Q: What does DFT (PBEsol) give for RuNiGeSi (space group P21, #4) (-0.5% axial strain in the [010] direction)?
A: The volume is 12.6 Å3/atom.

Task: estimate the DFT (PBEsol) result for Ni3Cu3Sn2 (space group Amm2, #38) (+3.6% biaxial strain parallel to (001)).
Answer: volume 13.5 Å3/atom